When CaZrPd2Pb (space group Cmmm, orthorhombic) (under 3 GPa pressure) is calculated with PET-OMAD-S (machine-learned potential), the volume is 19.9 Å³ per atom.